Formula & Symmetry & Functional & Shear modulus of elasticity [GPa] & Young's modulus of elasticity [GPa] \\
\hline
NiPa$_{2}$C$_{2}$ & I4/mmm & DFT (r2SCAN) & 67 & 177 \\
CoFe3V2O10 & C2 & r2SCAN+U & 47 & 126 \\